Simulation summary

Calculations on a regular N atom (as a self-trapping site) near the interface of SiO2 on Si3N4 (interface 2, depth 6.2 Å into a-Si₃N₄, 3 silicon neighbors) with HSE06 (remark: one site in one model; one charge is only metastable; the glass itself may hold the carrier; the carrier is trapped on other atoms nearby; this method missed its lab check) yield a vertical level above valence band of amorphous Si3N4 (charge +1 to 0) of 0.90 eV, a relaxation energy after the vertical transition (charge +1 to 0) of 0.93 eV and a mass-weighted displacement ΔQ between the charge states (+1/0) of 1.4 amu^½ Å.
With PBEsol, we obtain for the band of the rock of CH3 bonded to N (the higher in wavenumber of 2 such; 4 modes per cell) at the reacting site after the step Hf(NMe2)4 → Hf(NMe2)3* + NMe2* on bare (101̄0) surface of AlN (in-plane cell area of 0.9 nm²) (remark: the product may have lower forms) a harmonic wavenumber (intensity-weighted mean) of 1218 cm-1.